{"formula": "PdU2S4", "sg": "Fdd2", "case": "(111) surface, ending in half a plane of U over S", "xc": "r2SCAN meta-GGA", "E_vac − EF [eV]": 4.19}
{"formula": "TbV4Fe8", "sg": "I4/mmm", "case": "(100) surface, terminated by a half layer of V over TbV2Fe2", "xc": "r2SCAN meta-GGA", "E_vac − EF [eV]": 4.02}
{"formula": "simple cubic elemental bismuth", "case": "(110) surface, terminated by Bi over Bi", "xc": "r²SCAN+rVV10", "E_vac − EF [eV]": 4.12, "measured": "Bi (R-3m): work function 4.22 eV (relatively uncertain value, photoemission)"}
{"formula": "SrNb5Se8", "sg": "C2/m", "case": "(001) surface, terminated by Se over Se and Se", "xc": "r2SCAN meta-GGA", "E_vac − EF [eV]": 5.33}
{"formula": "niobium(IV) selenide", "sg": "P6_3/mmc", "case": "(0001) surface, terminated by Se over Nb", "xc": "r²SCAN+rVV10", "E_vac − EF [eV]": 5.66}
{"formula": "ScNiP", "sg": "Pnma", "case": "(001) surface, terminated by Ni over P", "xc": "r2SCAN meta-GGA", "E_vac − EF [eV]": 4.02}
{"formula": "HfCuSiAs", "sg": "P4/nmm", "case": "(001) surface, terminated by As over Hf", "xc": "r2SCAN meta-GGA", "E_vac − EF [eV]": 5.21}
{"formula": "ordered Hf0.25Ti0.75N", "sg": "Pm-3m", "case": "(210) surface, terminated by Ti2N2 over HfTiN2", "xc": "r2SCAN meta-GGA", "E_vac − EF [eV]": 2.82}